First-principles data

[r2SCAN] hexagonal Ca3PdAl3Si2 (P-62m): resistivity × MFP, worst axis = 28.7 ×10⁻¹⁶ Ω m²
[r²SCAN+rVV10] C8H6N2 (P212121): mh* (∥ b) = 2.1 m_e, c-axis hole effective mass = 5.6 m_e, m*h,a = 9.6 m_e
[r²SCAN+rVV10] monoclinic Cs5TlI6 (C2/m): E_form = -1.58 eV per atom
[r²SCAN+rVV10] orthorhombic K2CrAs2 (Ibam): magnetization = 0.16 T, spin polarization at EF = 100 %
[r²SCAN+rVV10] triclinic C11H13N5O4S (P-1): m*_DOS (electrons) = 9.2 m_e, conduction band effective density of states Nc at 300 K = 7e+20 cm^-3, E_CB2 − E_CB1 = 0.02 eV, hole effective mass mp* = 10 m_e, valence band DOS mass = 7.7 m_e, effective DOS Nv (T = 300 K) = 5.4e+20 cm^-3
[r2SCAN] tetragonal KMnP (P4/nmm): ab-plane hole mass = 0.57 m_e
[r²SCAN+U] PbMnIrO6 (P-31c): minimum manganese–oxygen bond distance d_min = 1.90 angstrom, minimum iridium–oxygen bond distance d_min = 1.93 angstrom, minimum lead–oxygen bond distance d_min = 2.48 angstrom
[r2SCAN] monoclinic CaTe2O5 (P21/c): hole effective mass at 19° from the normal to the bc plane = 4.0 m_e, hole band mass in a direction inclined at 19° to [001] = 5.1 m_e, mh* (∥ b) = 6.5 m_e